r²SCAN shifted to the HSE06 gap gives Ca5Ti2N6 (P-1, #2) an energy at which direct absorption first reaches 1 per micrometre of 3.28 eV, a theoretical offset of the absorption onset above the band gap of 0.42 eV, an energy at which direct absorption first reaches 10 per micrometre of 3.53 eV, an α_dir(589 nm) of 0.00 per μm and a photovoltaic efficiency limit of a 0.5 μm film from direct optical transitions of 2.3 %.

r²SCAN+U+rVV10 shifted to the HSE06 gap gives C4H16Mn2N2O14P2 (P2_1/c, #14) an energy at which direct absorption first reaches 1 per micrometre of 3.79 eV, a theoretical offset of the absorption onset above the band gap of 0.04 eV, an energy at which direct absorption first reaches 10 per micrometre of 6.77 eV, an α_dir(589 nm) of 0.00 per μm and a photovoltaic efficiency limit of a 0.5 μm film from direct optical transitions of 0.2 %.